{"compound": "lithium ruthenate", "space_group": "C2/m, #12", "method": "DFT (r2SCAN)", "4d-projected local density of states at the Fermi level per eV per ruthenium atom": 0.10, "2p-projected local density of states at the Fermi level per eV per oxygen atom": 0.014}
{"compound": "La3Al2Sn4", "space_group": "C2/m, #12", "method": "DFT (r2SCAN)", "5d-projected local density of states at the Fermi level per eV per lanthanum atom": 0.52, "4f-projected local density of states at the Fermi level per eV per lanthanum atom": 0.20, "3p-projected local density of states at the Fermi level per eV per aluminum atom": 0.24, "5s-projected local density of states at the Fermi level per eV per tin atom": 0.11, "5p-projected local density of states at the Fermi level per eV per tin atom": 0.29}
{"compound": "Ti5TaAl4", "space_group": "P4/mmm", "method": "DFT (r2SCAN)", "3d-projected local density of states at the Fermi level per eV per titanium atom": 0.83, "5d-projected local density of states at the Fermi level per eV per tantalum atom": 0.86, "3p-projected local density of states at the Fermi level per eV per aluminum atom": 0.17}
{"compound": "Hf4Ti3Nb", "space_group": "Pmm2", "method": "DFT (r2SCAN)", "5d-projected local density of states at the Fermi level per eV per hafnium atom": 0.68, "3d-projected local density of states at the Fermi level per eV per titanium atom": 0.93, "4d-projected local density of states at the Fermi level per eV per niobium atom": 0.74}
{"compound": "La5NiGe3", "space_group": "P6_3/mcm, #193", "method": "DFT (r2SCAN)", "5d-projected local density of states at the Fermi level per eV per lanthanum atom": 1.00, "4f-projected local density of states at the Fermi level per eV per lanthanum atom": 0.088, "3d-projected local density of states at the Fermi level per eV per nickel atom": 0.20, "4s-projected local density of states at the Fermi level per eV per germanium atom": 0.019, "4p-projected local density of states at the Fermi level per eV per germanium atom": 0.25}
{"compound": "VPt6Al", "space_group": "P4/mmm, #123", "method": "DFT (r2SCAN)", "3d-projected local density of states at the Fermi level per eV per vanadium atom": 0.70, "5d-projected local density of states at the Fermi level per eV per platinum atom": 0.64, "3p-projected local density of states at the Fermi level per eV per aluminum atom": 0.094}
{"compound": "Sc6CoCu5", "space_group": "Immm", "method": "DFT (r2SCAN)", "3d-projected local density of states at the Fermi level per eV per scandium atom": 0.72, "3d-projected local density of states at the Fermi level per eV per cobalt atom": 0.36, "3d-projected local density of states at the Fermi level per eV per copper atom": 0.11}
{"compound": "Eu2OCl3", "space_group": "C2/m", "method": "DFT (r2SCAN)", "5d-projected local density of states at the Fermi level per eV per europium atom": 0.063, "4f-projected local density of states at the Fermi level per eV per europium atom": 4.44, "2p-projected local density of states at the Fermi level per eV per oxygen atom": 0.20, "3p-projected local density of states at the Fermi level per eV per chlorine atom": 0.069}
{"compound": "BaPtSb2", "space_group": "Cmcm", "method": "r²SCAN+rVV10", "5d-projected local density of states at the Fermi level per eV per barium atom": 0.19, "5d-projected local density of states at the Fermi level per eV per platinum atom": 0.24, "5s-projected local density of states at the Fermi level per eV per antimony atom": 0.047, "5p-projected local density of states at the Fermi level per eV per antimony atom": 0.33}
{"compound": "Ba6Rh2Te", "space_group": "P-31m, #162", "method": "DFT (r2SCAN)", "5d-projected local density of states at the Fermi level per eV per barium atom": 0.63, "4d-projected local density of states at the Fermi level per eV per rhodium atom": 0.088, "5s-projected local density of states at the Fermi level per eV per tellurium atom": 0.013, "5p-projected local density of states at the Fermi level per eV per tellurium atom": 0.16}
{"compound": "Tm6Cu16Al7", "space_group": "Fm-3m, #225", "method": "DFT (r2SCAN)", "5d-projected local density of states at the Fermi level per eV per thulium atom": 0.90, "3d-projected local density of states at the Fermi level per eV per copper atom": 0.11, "3p-projected local density of states at the Fermi level per eV per aluminum atom": 0.47}
{"compound": "Zr2FeIr", "space_group": "P4/mmm", "method": "DFT (r2SCAN)", "4d-projected local density of states at the Fermi level per eV per zirconium atom": 0.44, "3d-projected local density of states at the Fermi level per eV per iron atom": 0.39, "5d-projected local density of states at the Fermi level per eV per iridium atom": 0.50}